Calculations on Lu$_{3}$Ga$_{5}$O$_{12}$ garnet with r²SCAN yield a formation energy per atom of -2.79 eV atom⁻¹.

With r²SCAN, we obtain for orthorhombic Li$_{3}$MgGeP$_{3}$ (space group C222$_{1}$, No. 20) a formation energy per atom of -0.56 eV atom⁻¹.